| crystal | space group | functional | volume [Å3/atom] |
|---|---|---|---|
| triclinic LiMgZn12AlGeF32 | P1, No. 1 | r2SCAN+rVV10 | 11.2 |